Computed values

| compound | symmetry | method | magnetic moment [μB per atom] |
|---|---|---|---|
| ordered AgI₀.₅Cl₀.₅ | R3̄m, #166 | r²SCAN+rVV10 | 0.00 |
| ordered Hf₀.₅Zr₀.₅B₄ | Amm2, #38 | r2SCAN | 0.00 |
| Ba2 Ce1 O6 Ta1 | Fm3̄m, #225 | r2SCAN | 0.10 |
| Al1 Fe2 Sc4 Si3 | Cm, #8 | r2SCAN | 0.02 |
| As1 Cs1 Na2 | Fm3̄m, #225 | r2SCAN | 0.00 |
| Bi4 O12 Ti3 | Pc, #7 | r2SCAN | 0.00 |
| F8 Mn1 Sb1 | Cc, #9 | r²SCAN+U+rVV10 | 0.00 |
| F5 Ni1 O1 V1 | Pc, #7 | r²SCAN+U+rVV10 | 0.00 |